DFT results

Within DFT (r2SCAN), intermetallic Ti8Mo2Ir (C2/m) is found to have a theoretical density of 7.17 g cm⁻³, an E_compound − E_competing phases of 24 meV/atom, an energy of cohesion of 5.34 eV/atom and a density of states at the Fermi level of 0.99 per eV per atom.
The (011) surface of BaTeS3 (Pnma) was studied in r²SCAN+rVV10 (remark: about 0.7 eV more on a face of like energy), where its electron affinity (semilocal DFT) equals 2.85 eV and its IE (semilocal DFT) equals 4.97 eV.
Within r²SCAN+rVV10, Cu2SiTe2Se (Imm2) is found to have a theoretical density of 5.68 g cm⁻³, an E_compound − E_competing phases of 65 meV/atom, an energy of cohesion of 3.61 eV/atom and a density of states at the Fermi level of 0.15 per eV per atom.
the (100) thiospinel CuCr2S4 surface was studied in DFT (r2SCAN), where its work function Φ equals 5.84 eV.